| compound | space group | functional | optical constant k of the film at 248 nm | film refractive index at 248 nm |
|---|---|---|---|---|
| MnSiO3 | C2/c | r2SCAN+U with the gap of HSE06, with independent particles | 0.01 | 1.86 |